Calculated properties

When In2Te5 (diindium pentatelluride) [C2/m] is calculated with r2SCAN+D4 (remark: doubtful), the directional harmonic mean hole mass ⟨1/m_h*⟩⁻¹ is 0.303 m_0.

When BeZn4STe4 [I-4] is calculated with r2SCAN meta-GGA, the directional harmonic mean hole mass ⟨1/m_h*⟩⁻¹ is 0.292 m_0.